DFT results

orthorhombic BrCdCsI2 (Pmm2)
functional: HSE06
remark: doubtful: it includes the strain energy of another functional's geometry
energy relative to the Pmmm order: 14.84 meV/atom

orthorhombic AlIn2N4Sc (Fmmm)
functional: PBEsol
remark: doubtful: it includes the strain energy of another functional's geometry
energy relative to the Pmmm order: -32.27 meV/atom

Sc3GaN4 (C2/c)
functional: PET-OMat-S (machine-learned potential)
energy relative to the Pmmm order: -2.112 meV/atom

Cs2Pb2Cl3Br3 (P4mm)
functional: PBE+SOC
remark: doubtful: it includes the strain energy of another functional's geometry
energy relative to the Pmmm order: 4.210 meV/atom

orthorhombic InN4Sc3 (Fmmm)
functional: PBEsol
energy relative to the Pmmm order: 2.245 meV/atom